PBEsol run on CoAl5 (space group P-3m1), (10-10) surface plane, 7.3 Å thick finished: surface energy per unit area = 1.25 J m⁻²
HSE06 run on Sc3Ag2Ga4 (space group C2/m), (010) surface, 8.8 Å film (remark: doubtful: it includes the strain energy of another functional's geometry) finished: surface energy per unit area = 1.26 J m⁻²
r²SCAN+SOC run on YAlC (space group Cmcm), (110) surface plane, 13.0 Å thick (remark: doubtful: it includes the strain energy of another functional's geometry) finished: surface energy per unit area = 2.17 J m⁻²
PBEsol run on SrZn2 (space group P63/mmc), (10-10) surface, 10.0 Å film finished: surface energy per unit area = 0.61 J m⁻²
PBEsol+SOC run on TaTi2O6 (space group P-31m), (11-20) surface, 5.0 Å film (remark: doubtful: it includes the strain energy of another functional's geometry) finished: surface energy per unit area = 1.02 J m⁻²
PBEsol run on ZrTa5Mo6 (space group Immm), (001) surface plane, 20.4 Å thick finished: surface energy per unit area = 2.95 J m⁻²
r²SCAN run on TiAlNb2C4 (space group C2/m), (010) surface, 7.7 Å film finished: surface energy per unit area = 3.33 J m⁻²
PBEsol run on NaTaN2 (space group I-42d), (110) surface plane, 3.8 Å thick finished: surface energy per unit area = 1.90 J m⁻²
r²SCAN run on SnNi2Se3 (space group P-3m1), (0001) surface plane, 15.2 Å thick finished: surface energy per unit area = 0.23 J m⁻²
LDA run on VMo3Ga2C2 (space group P3m1), (11-20) surface plane, 6.0 Å thick (remark: doubtful: it includes the strain energy of another functional's geometry) finished: surface energy per unit area = 2.84 J m⁻²
PET-OMAD-S (machine-learned potential) run on CaIr2Zn4 (space group I4/mmm), (101) surface, 4.1 Å film finished: surface energy per unit area = 1.45 J m⁻²
r²SCAN+rVV10 run on Rh5NiAl4 (space group P4/mmm), (110) surface plane, 8.4 Å thick (remark: doubtful: it includes the strain energy of another functional's geometry) finished: surface energy per unit area = 2.41 J m⁻²
PBEsol run on Ba2AuO4 (space group I4/mmm), (001) surface plane, 6.4 Å thick finished: surface energy per unit area = 0.53 J m⁻²
HSE06 run on CuIn4 (space group P4/nbm), (001) surface, 17.3 Å film (remark: doubtful: it includes the strain energy of another functional's geometry) finished: surface energy per unit area = 0.47 J m⁻²
r²SCAN run on TiIr5 (space group Cmmm), (100) surface plane, 7.6 Å thick finished: surface energy per unit area = 3.25 J m⁻²
PBEsol run on Hf3GaN (space group Cmcm), (110) surface plane, 12.7 Å thick finished: surface energy per unit area = 2.45 J m⁻²
r²SCAN+SOC run on Sc2Pt3Sn (space group P-3m1), (10-10) surface plane, 4.0 Å thick (remark: doubtful: it includes the strain energy of another functional's geometry) finished: surface energy per unit area = 1.34 J m⁻²
PBEsol run on ordered PbS0.2Se0.6Te0.2 (space group Cm), (010) surface plane, 6.5 Å thick finished: surface energy per unit area = 0.50 J m⁻²
PET-OMat-S (machine-learned potential) run on RbKNaSb (space group F-43m), (110) surface plane, 8.6 Å thick finished: surface energy per unit area = 0.21 J m⁻²
HSEsol+SOC run on Ni3Cu2Ga (space group Cmmm), (100) surface plane, 7.3 Å thick (remark: doubtful: it includes the strain energy of another functional's geometry) finished: surface energy per unit area = 2.02 J m⁻²
PBEsol run on Rb3O4F (space group I4/mmm), (100) surface, 4.0 Å film finished: surface energy per unit area = 0.26 J m⁻²
PBEsol run on Sr2SnS3 (space group C2/c), (001) surface plane, 11.9 Å thick finished: surface energy per unit area = 0.48 J m⁻²
PBEsol run on LaRhGe (space group P6_3/mmc), (11-20) surface plane, 8.5 Å thick finished: surface energy per unit area = 1.32 J m⁻²
SevenNet-0 (machine-learned potential) run on MgNi5P2 (space group Immm), (010) surface, 15.9 Å film finished: surface energy per unit area = 1.48 J m⁻²
HISS run on ordered Hf1.5Zr0.5CN (space group R3m), (11-20) surface plane, 8.1 Å thick (remark: doubtful: it includes the strain energy of another functional's geometry) finished: surface energy per unit area = 3.57 J m⁻²
PBEsol run on ordered Cd0.8Hg0.2S (space group Imm2), (010) surface plane, 10.3 Å thick finished: surface energy per unit area = 0.43 J m⁻²
LDA run on In6GaSn2 (space group C2/m), (100) surface, 12.4 Å film (remark: doubtful: it includes the strain energy of another functional's geometry) finished: surface energy per unit area = 0.59 J m⁻²
r²SCAN run on WCrB (space group Immm), (100) surface plane, 7.6 Å thick finished: surface energy per unit area = 4.20 J m⁻²
HISS run on Nb8Ge (space group Fmmm), (100) surface plane, 9.2 Å thick (remark: doubtful: it includes the strain energy of another functional's geometry) finished: surface energy per unit area = 2.32 J m⁻²
PBEsol run on Ti2IrSi2 (space group C2/m), (010) surface plane, 5.8 Å thick finished: surface energy per unit area = 2.52 J m⁻²
r²SCAN run on Ru5Ir4 (space group I4/mmm), (100) surface plane, 8.0 Å thick finished: surface energy per unit area = 3.20 J m⁻²
optB88-vdW run on Mg5YAg6 (space group P2/m), (001) surface plane, 7.1 Å thick (remark: doubtful: it includes the strain energy of another functional's geometry) finished: surface energy per unit area = 0.88 J m⁻²